DFT results

Calculations on the reaction SiH3Cl → SiH3* + Cl* on a-HfO₂ (6.7 OH/nm²) (1.19 nm² cell) with HSE06-D3(BJ)//r2SCAN+rVV10 (remark: r2SCAN+rVV10 missed its lab check on barriers; a lower path may exist; an adduct forms first, over the path's highest saddle; one patch of a glass that a learned potential made) yield an ETS − EIS, with the adsorbed state as initial state (IS) of 0.11 eV, a transition-state energy (relative to the separated reactants, after an earlier step) of -0.71 eV and a transition-state energy of an earlier step on adsorption (relative to the separated reactants) of -0.46 eV.